Computed values

* monoclinic ordered W₀.₅Mo₀.₅Te₂ [Cm], isolated sheet, 1-layer-thick film: BLYP electron affinity 3.45 eV
* HfTa2O6 [P-3m1], (10-10) surface, 6.3 Å film: r2SCAN electron affinity 4.80 eV